Simulation summary

- Ba<sub>2</sub>ZrTiS<sub>6</sub> [Cm]: DD-r²SCANH with spin-orbit coupling computed band gap 1.0 eV
- (3 1 0)-oriented HfZr<sub>2</sub>Ge surface [P4<sub>2</sub>/n]: DFT-PBEsol surface energy 2.0 J/m²
- Cs3NaSe [Pm-3m]: r²SCAN+rVV10 density 2.41 g/cm³, energy above competing phases 117 meV/atom, cohesive energy 1.92 eV/atom
- Be<sub>2</sub>Si<sub>2</sub>AsP<sub>3</sub> [C2]: DFT-r2SCAN shear modulus 73 GPa, Young's modulus 175 GPa
- Ba3Co(CN)3 [P63/m]: DFT-HSE06 computed band gap 1.2 eV
- KWO<sub>3</sub>F [P-6]: DFT-r2SCAN shear modulus 21 GPa, Young's modulus 51 GPa
- YNb<sub>4</sub>C<sub>5</sub> [C2/m]: DFT-r2SCAN density 7.21 g/cm³, energy above competing phases 48 meV/atom, cohesive energy 7.38 eV/atom, states at Fermi level 0.35 per eV per atom
- MnCo<sub>5</sub>N<sub>2</sub> [Cmmm]: DFT-r2SCAN density 7.77 g/cm³, cohesive energy 4.56 eV/atom, states at Fermi level 0.385 per eV per atom
- Li<sub>3</sub>Cd<sub>2</sub>SbO<sub>6</sub> [C2/m], H in an interstitial position: the study of a defect in DD-RSH-CAM (with r²SCAN's lattice and size correction) formation energy of interstitial H⁺ at the valence-band top, from H2 gas, by DD-RSH-CAM -2.87 eV
- ScOF [P4/mmm]: r²SCAN+rVV10 energy of formation -3.9 eV per atom
- SrCu<sub>16</sub>Be<sub>7</sub>Ge<sub>8</sub>Te<sub>32</sub> [P-4]: HSEsol volume 26 Å³ per atom
- BiReO<sub>5</sub> [P-1]: DFT-HSE06 computed least direct gap 3.61 eV
- TiRh3Al2 [Cmmm]: r²SCAN-L energy of formation -1.0 eV per atom
- Pd6Ga2B [P21/c]: DFT-r2SCAN net moment 0.0 μB per atom
- hexagonal ZrO [P-62m]: DFT-PBEsol bulk modulus 215 GPa
- (11-22)-oriented benitoite-type BaSi<sub>4</sub>O<sub>9</sub> surface: DFT-r2SCAN ionization potential 6.7 eV
- Sc<sub>23</sub>MoSe<sub>24</sub>S<sub>24</sub> [P1]: DFT-r2SCAN bulk modulus 55 GPa
- ZnSc<sub>3</sub>Ga<sub>3</sub>O<sub>10</sub> [P2/m]: DFT-r2SCAN bulk modulus 189 GPa
- (1 1 0)-oriented HgBeO<sub>2</sub> surface [I-4m2]: r²SCAN+rVV10 semilocal ionisation energy 6.11 eV, semilocal electron affinity 4.79 eV
- Lu<sub>7</sub>Pt<sub>16</sub>Cu<sub>8</sub>Be [Cm]: DFT-r2SCAN volume 16 Å³ per atom
- Ca4Cd3ZnHf8O24 [Pmc21]: DFT-r2SCAN volume 12 Å³ per atom
- GaSb<sub>2</sub> [R3m]: r²SCAN+rVV10 volume 29 Å³ per atom
- YAgScGaO<sub>5</sub> [P31m]: evGW0 computed band gap 4.3 eV
- CsPb<sub>2</sub>Nb<sub>3</sub>O<sub>10</sub> [Pmc2<sub>1</sub>]: HSEsol computed least direct gap 3.64 eV, computed band gap with spin-orbit coupling 2.68 eV, density 6.94 g/cm³
- Ag<sub>2</sub>Te [P2<sub>1</sub>2<sub>1</sub>2<sub>1</sub>]: r²SCAN+rVV10 shear modulus 19 GPa, Young's modulus 51 GPa
- Sc<sub>7</sub>Zr<sub>2</sub>N<sub>6</sub> [P-31m]: r²SCAN+rVV10 density 4.53 g/cm³, energy above competing phases 45 meV/atom, cohesive energy 6.45 eV/atom, states at Fermi level 0.24 per eV per atom
- PaCo<sub>2</sub>Si<sub>2</sub> [I4/mmm]: DFT-r2SCAN shear modulus 105 GPa, Young's modulus 262 GPa
- ScCuBe<sub>3</sub>Zn [P-6m2]: DFT-r2SCAN mean energy of a set of vacancies 1.71 eV
- (0 3 1)-oriented ordered K<sub>0.5</sub>Na<sub>2.5</sub>As surface [Immm]: r²SCAN+rVV10 (remark: may be polar) surface energy 0.4 J/m²
- RbHf4N5 [R-3m]: DFT-r2SCAN energy of formation -1.7 eV per atom
- CuPS3 [P42/mnm]: r²SCAN+rVV10 bulk modulus 34 GPa
- RbSc<sub>4</sub>TiB<sub>8</sub>O<sub>2</sub> [R-3m]: r²SCAN+rVV10 net moment 0.0 μB per atom